Simulation summary

When a Ta atom occupying a Hf lattice site (Ta_Hf) in HfO2 [Pca21, no. 29] (spin magnetic moments of 1 and 0 μB in charge states -2 and -3, respectively, metastable in charge state -3) is calculated with HISS + one-dimensional multiphonon theory with HSE06 coupling (remark: one charge is never the lowest (negative U); a lower electronic state was found; such values missed their lab check badly, and real capture can be far faster), the direct MPE electron capture cross section at room temperature (initial charge -2) is 7.5e-19 cm².

We ran r²SCAN + one-dimensional multiphonon theory with HSE06 coupling on Be on C's site in 4H-SiC [P63mc] (on the quasi-cubic site of C, net spin 3 μB at charge +1 and 2 μB at charge 0) (remark: one charge is never the lowest (negative U); the same atoms are lower as another defect; the spin is unsure; from an extrapolated curve; other routes probably dominate; such values missed their lab check badly, and real capture can be far faster) and found that its direct MPE electron capture cross section at room temperature (initial charge +1) is 1.6e-22 cm².

We ran HSE06 + one-dimensional multiphonon theory on interstitial C in β-Ga2O3 [C2/m] (net spin 0 μB at charge 0 and 1 μB at charge -1, in a metastable form at charge 0) (remark: a lower electronic state was found; one vibration describes it poorly; the host also self-traps holes; other routes probably dominate; such values missed their lab check badly, and real capture can be far faster) and found that its hole-capture cross section of the -1 charge state at room temperature, direct multiphonon process is 4.3e-23 cm², its hole-capture cross section of the -1 charge state at 150 K, direct multiphonon process is 2.5e-23 cm², its hole-capture cross section of the -1 charge state at 450 K, direct multiphonon process is 2.1e-22 cm², its direct multiphonon hole capture coefficient at room temperature for the defect in charge state -1 is 2.6e-16 cm³/s and its E_a(σ_p) near 300 K, q = -1 before capture is 0.07 eV.

When an interstitial Co atom (Co_i) in zinc-blende SiGe [F-43m, no. 216] (ordered-alloy cell, N↑ − N↓ equivalent to 2 μB with defect charge +1 and 3 μB with defect charge 0) is calculated with DD-r²SCAN + one-dimensional multiphonon theory with HSE06 coupling (remark: other routes probably dominate; such values missed their lab check badly, and real capture can be far faster), the direct MPE electron capture cross section at room temperature (initial charge +1) is 1.1e-16 cm².

We ran HISS + one-dimensional multiphonon theory with HSE06 coupling on an interstitial Pt atom (Pt_i) in β-Si3N4 [P63/m, no. 176] (net magnetization 0 μB (q = +2), 1 μB (q = +1)) (remark: the spin is unsure; a lower electronic state was found; such values missed their lab check badly, and real capture can be far faster) and found that its hole-capture cross section of the +1 charge state at room temperature, direct multiphonon process is 1.6e-20 cm².

When an interstitial N atom (N_i) in InGaZnO4 [P2/m, no. 10] (cation-ordered structure, total magnetic moment 0 μB for q = +3 and 1 μB for q = +2) is calculated with HSE06 + one-dimensional multiphonon theory (remark: an unsure charge correction; from an extrapolated curve; other routes probably dominate; depends on where the coupling is taken; such values missed their lab check badly, and real capture can be far faster), the direct MPE electron capture cross section at room temperature (initial charge +3) is 5.8e-17 cm², the direct MPE electron capture cross section at 150 K (initial charge +3) is 6.7e-17 cm², the direct MPE electron capture cross section at 450 K (initial charge +3) is 5.4e-17 cm², the nonradiative electron capture coefficient at room temperature, direct multiphonon emission, for a center initially in charge state +3 is 1.4e-09 cm³/s and the activation energy of the electron capture cross-section near 300 K, charge state +3 is 0.00 eV.

When a P atom occupying a N lattice site (P_N) in GaN (net magnetization 1 μB (q = +1), 0 μB (q = 0)) is calculated with HISS + one-dimensional multiphonon theory with HSE06 coupling (remark: near or past the s-wave limit, so it only shows fast capture; such values missed their lab check badly, and real capture can be far faster), the hole-capture cross section of the 0 charge state at room temperature, direct multiphonon process is 1e-13 cm².

We ran HISS + one-dimensional multiphonon theory with HSE06 coupling on Te on Si's site in diamond cubic Si [Fd-3m] (net spin 1 μB at charge +1 and 0 μB at charge 0) (remark: from an extrapolated curve; other routes probably dominate; such values missed their lab check badly, and real capture can be far faster) and found that its direct MPE electron capture cross section at room temperature (initial charge +1) is 6e-15 cm².